Within r²SCAN, Y₅Pd₂As (I4/mcm) is found to have a real part of the dielectric constant at a wavelength of 633 nm of -4.7 and an ε″(633 nm) of 13.
Within r²SCAN, La₂Au₂Ge₃ (Cmcm) is found to have a real part of the dielectric constant at a wavelength of 633 nm of 1.7 and an ε″(633 nm) of 25.
BaIr₂ (P6/mmm) was studied in r²SCAN, where its real part of the dielectric constant at a wavelength of 633 nm equals 9.5 and its ε″(633 nm) equals 16.
TaPd₆Te (P4/mmm) was studied in r²SCAN, where its real part of the dielectric constant at a wavelength of 633 nm equals 6.6 and its ε″(633 nm) equals 28.
Within r2SCAN+rVV10, Y₂TeS (R3m) is found to have a real part of the dielectric constant at a wavelength of 633 nm of -1.1 and an ε″(633 nm) of 14.
PdAu6Sn (Amm2) was studied in r²SCAN, where its real part of the dielectric constant at a wavelength of 633 nm equals -12 and its ε″(633 nm) equals 15.
Within r²SCAN, VCoAl₅ (P4/mmm) is found to have a real part of the dielectric constant at a wavelength of 633 nm of 1.9 and an ε″(633 nm) of 20.
Within r²SCAN, SrZn5 (Cmcm) is found to have a real part of the dielectric constant at a wavelength of 633 nm of 1.9 and an ε″(633 nm) of 25.
Within r²SCAN, V4C2PS (P-6m2) is found to have a real part of the dielectric constant at a wavelength of 633 nm of 0.35 and an ε″(633 nm) of 18.
Within r²SCAN, CaNi₂P₄ (Fddd) is found to have a real part of the dielectric constant at a wavelength of 633 nm of 5.8 and an ε″(633 nm) of 13.
Within r²SCAN, Sr₂ZnAl₇ (P4̄m2) is found to have a real part of the dielectric constant at a wavelength of 633 nm of 5.5 and an ε″(633 nm) of 33.
Sr₂Pt₄Ga₃Bi (P4̄m2) was studied in r²SCAN, where its real part of the dielectric constant at a wavelength of 633 nm equals -11 and its ε″(633 nm) equals 17.
Cu₂Au₃Zn (Cmmm) was studied in r²SCAN, where its real part of the dielectric constant at a wavelength of 633 nm equals -14 and its ε″(633 nm) equals 3.5.
Within r²SCAN, HfCo₂Ga₃ (P6/mmm) is found to have a real part of the dielectric constant at a wavelength of 633 nm of 0.17 and an ε″(633 nm) of 18.
Within r²SCAN, Y2MgIn (P4/mmm) is found to have a real part of the dielectric constant at a wavelength of 633 nm of -1.8 and an ε″(633 nm) of 19.
ZrNiIn (Pmma) was studied in r²SCAN, where its real part of the dielectric constant at a wavelength of 633 nm equals 7.3 and its ε″(633 nm) equals 24.
AuTe₂I (Pmma) was studied in r2SCAN+rVV10, where its real part of the dielectric constant at a wavelength of 633 nm equals -0.52 and its ε″(633 nm) equals 18.
Within r²SCAN, CaY₆S₈ (Fm3̄m) is found to have a real part of the dielectric constant at a wavelength of 633 nm of -1.5 and an ε″(633 nm) of 1.2.
Within r²SCAN, TiNbIn (C2/m) is found to have a real part of the dielectric constant at a wavelength of 633 nm of 5.7 and an ε″(633 nm) of 22.
Within r²SCAN, BaPd₂Sn₂ (C2/m) is found to have a real part of the dielectric constant at a wavelength of 633 nm of -6.3 and an ε″(633 nm) of 14.
Within r²SCAN, BaNiAl6 (P4/mmm) is found to have a real part of the dielectric constant at a wavelength of 633 nm of 6.1 and an ε″(633 nm) of 18.
ZnGa₃Al (P1̄) was studied in r²SCAN, where its real part of the dielectric constant at a wavelength of 633 nm equals -40 and its ε″(633 nm) equals 38.
Within r2SCAN+rVV10, Ba₂Au₂Sb (C2/m) is found to have a real part of the dielectric constant at a wavelength of 633 nm of 6.0 and an ε″(633 nm) of 12.
Zr₃NiIr₂In₂Al (Amm2) was studied in r²SCAN, where its real part of the dielectric constant at a wavelength of 633 nm equals 5.3 and its ε″(633 nm) equals 23.